Simulation summary

Formula & Space group & Case & Functional & Remark & Result \\
\hline
Ca₈Ta₁₁AsO₃₈(011) surface & P2, no. 3 & - & r²SCAN & - & surface energy per unit area 1.04 J m-2 \\
hexagonal Pd₂Ge(112̄1) surface & P6̄2m, no. 189 & sites: 1 & RPA, on RPBE's structures & - & hydrogen adsorption energy in the random phase approximation -0.39 eV \\
ScGe & Cmcm, no. 63 & - & r²SCAN & - & density 5.12 g cm⁻³; decomposition energy ΔEd (compound minus competing phases) -41 meV per atom; cohesive energy (E_coh) 4.85 eV/atom; Fermi-level density of states 0.47 per eV per atom \\
AgZn₃InS₅ & C222₁, no. 20 & - & r²SCAN & - & shear elastic modulus 25 GPa; Young's modulus E 67 GPa \\
Ga16Sn7OsO32 & Cm & (010) surface & r²SCAN & - & VBM depth below vacuum 3.54 eV \\
RbInTe & Cmcm, no. 63 & Va_In⁰ center & r2SCAN+rVV10 & - & vacancy-induced change in total magnetic moment 0.00 Bohr magnetons \\
Bi₂MoO₆ & Cmce, no. 64 & - & r2SCAN+rVV10 & - & net magnetic moment μ 0.00 μ_B/atom \\
Pd₂CdIn₂(011̄1) surface & P3̄m1, no. 164 & - & r²SCAN & on (01−11), S next to In, H to Pd & r2SCAN H₂S* dissociation barrier 0.26 eV; Ea(H₂S(g) dissociative adsorption, r2SCAN) 0.00 eV; transition-state (TS) energy for H₂S splitting at the r2SCAN level 0.002 eV \\